Simulation summary

formula & space group & case & functional & result \\
\hline
CuMnSe2 & I-42d, tetragonal & (110) surface plane & r2SCAN & surface energy γ 0.47 J/m^2 \\
Cs2Rb2BaSrTh2O8 & P2, monoclinic & - & r2SCAN & ρ 6.18 g cm⁻³; energy relative to competing phases -3 meV/atom; cohesive energy 5.35 eV atom⁻¹ \\
La4Mg3MnBi4 & P-42m, tetragonal & (201) surface plane & RPBE & E_ads(N) from RPBE -1.33 eV \\
YMnFeSi2 & I-4m2 & - & r2SCAN & mean formation energy of a set of vacancies 2.28 eV \\
SrIrF6 & R-3 & - & r2SCAN+rVV10 & ΔHf -2.66 eV atom⁻¹ \\
Sr9Sb2Te6 & P-4m2, tetragonal & - & r2SCAN+rVV10 & shear modulus G 22 GPa; tensile modulus 54 GPa \\
Rb2Fe2SnSi5O16 & P1, triclinic & - & r2SCAN+U & volume per atom 15.7 Å^3/atom \\
RuRhZn6 & Fm-3m, cubic & - & r2SCAN & ΔHf -0.27 eV atom⁻¹ \\
Li4Ni(PO4)2 & P21/c, monoclinic & - & r2SCAN+U & K0 47 GPa \\
KH2S3 & P1, triclinic & - & r2SCAN+rVV10 & STH level depth 1.50 eV; self-trapping energy of the hole polaron 0.60 eV \\
Mn4ZnC2 & Pnma, orthorhombic & (001) surface plane & r2SCAN & surface energy γ 1.49 J/m^2 \\
In15IrSi8O40 & P2, monoclinic & - & r2SCANh & ΔHf -2.20 eV atom⁻¹ \\
Rb2Ta2MoTeO12 & C2 & neutral O vacancy & HSE06 & ΔM_tot per vacancy 0.00 μ_B \\
Y2Sn(CN2)4 & P21/m & - & r2SCAN & ρ 3.72 g cm⁻³; energy relative to competing phases 44 meV/atom; cohesive energy 5.99 eV atom⁻¹ \\
TaVO3 & R3c & (0001) surface & r2SCAN & surface energy γ 1.32 J/m^2 \\
CuGaSi2O6 & C2/c, monoclinic & - & HSE06 & theoretical direct band gap 2.93 eV; theoretical energy gap including spin-orbit interaction 2.88 eV \\
NaOsO3 & P21/m & (100) surface & r2SCAN & surface energy γ 0.62 J/m^2 \\
ScTiNb2C3N & P4/nmm, tetragonal & - & r2SCAN & shear modulus G 202 GPa; tensile modulus 485 GPa \\
KW6N9 & P-62m, hexagonal & - & r2SCAN & net spin moment 0.00 Bohr magnetons per atom \\
LuHf2TiRu2Ir2 & R-3m, rhombohedral & - & r2SCAN & volume per atom 16.9 Å^3/atom \\
Ce2ZrO6 & Ccce, orthorhombic & - & r2SCAN & volume per atom 12.8 Å^3/atom \\
Ta4V3WSi16 & P222, orthorhombic & (001) surface plane & r2SCAN & surface energy γ 2.14 J/m^2 \\
Ti2Cd3Al & Cmcm & - & r2SCAN & maximum on-site magnetic moment 0.70 μ_B; μ_0M_s 0.00 T; unsigned degree of spin polarisation at EF 0.00 %; energy change from FM to the most stable non-FM ordering -26 meV per magnetic atom \\
orthorhombic cadmium tin nitride & - & - & r2SCAN & ρ 6.89 g cm⁻³; energy relative to competing phases 117 meV/atom; cohesive energy 3.37 eV atom⁻¹ \\